Computed values

## IrLuB (P$\bar{6}$2m)
a learned potential, which relaxed it where DFT didn't results
volume V from ML-potential-only geometry optimization: 14.04 A^3/atom
ΔE$_f$ (MLIP-only relaxation): -0.660 eV/atom
ML-potential energy above competing phases at the potential's own optimised structure: 186 meV atom⁻¹

## B2 ZnAu (Pm$\bar{3}$m)
PBEsol, fully quasi-harmonic results
average linear CTE at 300 K from full quasi-harmonic PBEsol calculations: 33.4 10⁻⁶/K
lab value: linear thermal expansion coefficient 16.4 10⁻⁶/K (293 K)

## Ru$_2$AcGe$_2$ (I4/mmm)
r2SCAN results
heat of formation: -0.70 eV/atom

## PbBaBr$_3$Cl (P2$_1$/m)
r2SCAN results
magnetization M: 0.00 μB per atom